DFT results

crystal	space group	system	functional	remark	result
Mo	Im-3m	randomly placed Ge atoms on Mo sites, 12.0 per 100 lattice sites, atoms at rest, averaged over directions	PBEsol + Kubo-Greenwood	-	residual resistivity 90.2 μΩ cm; residual resistivity per defect concentration 7.5 μΩ cm per % of sites
O at the Σ5 (001) twist grain boundary in fcc Rh	-	1.38 solute atoms per nm²	r2SCAN	this method missed its lab check	segregation energy from its most stable site in bulk Rh (negative if bound) (most stable site) -1.34 eV
hydroxylated α-Al2O3(0001), with 15.3 bridging OH per nm²	-	reaction O-H* + (O)2TaCl3* → (O)3TaCl2* + HCl (later ligand exchange; following O-H* + TaCl5 → O-TaCl4* + HCl and then O-H* + O-TaCl4* → (O)2TaCl3* + HCl; the grafted Ta is bonded to two O and one OH of the surface), 1.37 nm² cell	r²SCAN+rVV10	-	computed gap of the thin slab with its surface states (before the step) 3.78 eV; computed gap of the thin slab with its surface states (after the step, with any gaseous product gone) 4.16 eV
bare C54-TiSi2(001)	-	C atom (bonded to H, 2 C and Ru; one of 3 alike) of intact adsorbed RuCp2, coverage 0.64 per nm²	RPBE ΔSCF on r²SCAN+rVV10 geometries	its lab check passed, but had no case like this; the thin slab distorts; the surface is metastable, as it has a lower form; partly dissociated, with a bond stretched by over 18%; a bond of the surface opens	core-level C 1s binding energy (from the Fermi level, calibrated to one measured line) 284.19 eV